DFT results

formula  symmetry  functional  relative increase in electrical resistivity with temperature at 300 K [% per K]  ρ(77 K) [micro-ohm cm]  8 nm wire resistivity at 300 K along the best of three axes [micro-ohm cm]  electronic mean free path λ at T = 300 K weighted by contribution to the current [nm]  Drude scattering time τ at 300 K [fs]  electron thermal conductivity ke at 300 K (WF law) [W m⁻¹ K⁻¹]
Y5S7  C2/m  r2SCAN meta-GGA  0.37  11  59  8.2  14  9.5
La3As2Te  P-3m1  PBEsol + SOC  0.35  4.1  50  14  22  31
La6As2P3Se  C2/m  r2SCAN meta-GGA  0.37  4.0  69  14  22  26
Zr10Ge6C  P-31m  r2SCAN meta-GGA  0.36  12  49  4.3  12  9.9
CaPd2Si2  I4/mmm  r2SCAN meta-GGA  0.37  2.8  26  6.8  9.5  40
Sc3NiPt2In3  P-62m  r2SCAN meta-GGA  0.36  6.8  25  4.5  8.2  19
SrHg2In2  I4/mmm  r2SCAN meta-GGA  0.34  4.7  33  7.3  7.0  36
WPt  Pmma  PBEsol + SOC  0.36  3.2  17  5.6  10  35
sudburyite (PdSb)  -  r2SCAN meta-GGA  0.34  3.1  28  7.6  7.1  50
Nb2CP  P63/mmc  r2SCAN meta-GGA  0.42  1.7  29  7.2  10  40
LaZn3Ge  Cmcm  r2SCAN meta-GGA  0.35  4.0  36  8.8  11  35
Ni2HfSb  P63/mmc  PBEsol + SOC  0.36  8.3  51  4.5  9.8  15